Simulation summary

Compound; Space group; System; Theory; Result
TiTa₂Ba₃O₉; P-3m1, No. 164; -; r2SCAN; V/N 13.5 Å^3/atom
Ga₅RuHf; P4/mmm, No. 123; substitutional Sc impurity at the Hf site (ScHf), sublattice concentration 1/4; r2SCAN; "lattice constant a 4.189 angstrom; length of lattice vector c 6.665 angstrom; average bond length at the dopant site (14 nearest neighbors) 2.967 angstrom; change in average atomic volume 0.216 %"